Calculated properties

According to PBE, CuCrP2Se6 [R3, No. 146] has a density of 4.05 g/cm³, an energy above competing phases of -9 meV/atom and a cohesive energy of 3.27 eV/atom.
At the r2SCAN level, LiCaIr [Pnma, No. 62] shows a density of 7.02 g/cm³, a cohesive energy of 3.68 eV/atom and a states at Fermi level of 0.18 per eV per atom.
At the r²SCAN+rVV10 level, Ba2YInSe5 [P-1, No. 2] shows a density of 5.34 g/cm³ and a cohesive energy of 4.68 eV/atom.
Experiment gives CrF2 (P21/c) a density of 3.79 g/cm³ (monoclinic). At the PBE+U level, monoclinic CrF2 shows a density of 3.58 g/cm³.
According to r2SCAN, Mn3Fe4P [Im-3m, No. 229] has a density of 7.62 g/cm³, an energy above competing phases of 294 meV/atom, a cohesive energy of 3.88 eV/atom and a states at Fermi level of 0.71 per eV per atom.
At the r²SCAN+U level, Ni3In2O6 [C2/m] shows a density of 6.76 g/cm³ and an energy above competing phases of 132 meV/atom.
At the r²SCAN+rVV10 level, TlAgS [Pnma, No. 62] shows a density of 8.58 g/cm³, an energy above competing phases of 3 meV/atom and a cohesive energy of 3.14 eV/atom.
At the r²SCAN+rVV10 level, NaNiSe [P4/nmm] shows a density of 5.10 g/cm³, an energy above competing phases of 148 meV/atom, a cohesive energy of 3.52 eV/atom and a states at Fermi level of 0.22 per eV per atom.
In experiments on CsLaZnTe3 (Cmcm), the density is 5.248 g/cm³ (orthorhombic, 153 K, calculated from X-ray cell). According to PBEsol, CsLaZnTe3 [Cmcm] has a density of 5.30 g/cm³.
When Ga2Te5 (I4/m) is measured, the density is 5.85 g/cm³ (tetragonal, single crystal, directly measured density). At the r²SCAN+D4 level, Ga2Te5 [I4/m] shows a density of 5.80 g/cm³ and an energy above competing phases of -11 meV/atom.
Experiment gives Re2P (Pnma) a density of 16.4 g/cm³ (C23 type, X-ray density, X-ray powder diffraction). According to PBE, Re2P [Pnma] has a density of 16.11 g/cm³, an energy above competing phases of -68 meV/atom, a cohesive energy of 6.69 eV/atom and a states at Fermi level of 0.46 per eV per atom.
At the r2SCAN level, NbPd2 [Immm, No. 71] shows a density of 10.87 g/cm³, an energy above competing phases of -37 meV/atom, a cohesive energy of 5.31 eV/atom and a states at Fermi level of 0.58 per eV per atom.
According to r2SCAN, V3CrAl2C2 [P3m1, No. 156] has a density of 5.00 g/cm³, an energy above competing phases of 53 meV/atom, a cohesive energy of 5.46 eV/atom and a states at Fermi level of 0.54 per eV per atom.
According to PBE, CsLuOF2 [P4/mmm, No. 123] has a density of 6.70 g/cm³, an energy above competing phases of 164 meV/atom and a cohesive energy of 5.25 eV/atom.
At the r2SCAN level, GdCuZnP2 [P3m1, No. 156] shows a density of 6.45 g/cm³, an energy above competing phases of -39 meV/atom, a cohesive energy of 4.13 eV/atom and a states at Fermi level of 0.02 per eV per atom.
According to r²SCAN+U+rVV10, KVHCl2 [Cmcm, No. 63] has a density of 2.60 g/cm³ and an energy above competing phases of 38 meV/atom.